Computed values

formula & symmetry & case & theory & remark & result \\
\hline
Cu-Cu contact between fcc (001) faces with interfacial Cl at 7 at/nm² & - & listed from the bottom up, close-packed rows parallel & DFT (PBEsol) & the same calculation in r2SCAN missed its lab check; an idealized interface & W$_{sep}$ (weakest cleavage plane) 0.43 J m⁻² \\
wurtzite GaN & P63mc & Ge on N's site, charge +1, spin 1, about C3v symmetry, nucleus: Ga with 4 N at 1.96 Å, 3.31 Å from the atom with the most spin & HSE06 hybrid DFT & the isotropic part lacks core polarization & principal value of A(⁶⁹Ga) closest to zero -11.0 MHz; middle principal value of A(⁶⁹Ga) by magnitude -11.0 MHz; gallium-69 hyperfine parameter along the principal axis of strongest coupling -11.5 MHz \\